Task: estimate the DFT-HSE06 result for Ca substituting for La (CaLa) in orthorhombic BaLaCuSe3 (Pnma) (1 in 8).
Answer: calculated largest energy gap near the Fermi level 1.946 eV and calculated E_LUMO − E_HOMO 0.000 eV